We ran PET-OMat-S (machine-learned potential) on ordered InP0.6As0.4 (R3m, No. 160) (+2.4% equibiaxial strain in (0001)) and found that its elastic strain energy is 11.01 meV per atom and its direction-averaged in-plane stress σip (positive for tension) is 2.577 GPa.
We ran MACE-MPA-0 (machine-learned potential) on AlCoLa2O6 (P4/mmm, No. 123) ((100)-plane biaxial strain: +2%, cell clamped out of plane) and found that its elastic strain energy is 10.65 meV per atom and its direction-averaged in-plane stress σip (positive for tension) is 7.170 GPa.
We ran PBE on a nanosheet of ordered As2S1.5Se1.5 (in-plane εxx = εyy = +1%) and found that its elastic strain energy is 0.661 meV per atom and its average in-plane stress σ2D (+ tensile, − compressive) is 0.474 N/m.
We ran MACE-MPA-0 (machine-learned potential) on a sheet of Mo3S4Te2 (+1.6% uniaxial strain along a shortest lattice vector, other dimensions held) and found that its elastic strain energy is 2.590 meV per atom and its uniaxial stress (tension positive) is 1.611 N/m.